| compound | symmetry | method | mean Ti Bader volume [Å³] | mean Ta Bader volume [Å³] | mean Bi Bader volume [Å³] |
|---|---|---|---|---|---|
| Ti6TaBi | #38 | r2SCAN | 14.8 | 27.8 | 29.7 |